* orthorhombic iodine chloride [#63]: DFT (r2SCAN) electric field gradient Vzz at the I site 188.04 10²¹ V/m², iodine quadrupole asymmetry parameter 0.06, frequency of the upper ¹²⁷I NQR line 937.7 MHz
* monoclinic Al2Br6I2Pb [#12]: DFT (r2SCAN) electric field gradient Vzz at the I site 52.50 10²¹ V/m², iodine quadrupole asymmetry parameter 0.07, frequency of the upper ¹²⁷I NQR line 261.8 MHz